Calculated properties

1. amorphous InGaZnO4 (a-InGaZnO4), O atom (bonded to 2 In and 1 Zn at 1.88 to 2.09 Å), defect-free, quenched sample 2: r2SCAN with semicore states (remark: such values missed their lab check; a learned potential made the glass) quadrupole coupling C_Q of ¹⁷O 5.31 MHz